Formula, Case, Theory, "Shortest Hf–As bond length, q = +1 [angstrom]", "off-center distance of the Hf dopant, charge state +1 [angstrom]", "Shortest Hf–B bond length, q = 0 [angstrom]", "off-center distance of the Hf dopant, charge state 0 [angstrom]", "Shortest Hf–B bond length, q = -1 [angstrom]", "off-center distance of the Hf dopant, charge state -1 [angstrom]"
cubic BAs, Hf_B, HSE06 hybrid DFT, 2.39, 1.06, 2.26, 1.82, 2.19, 1.95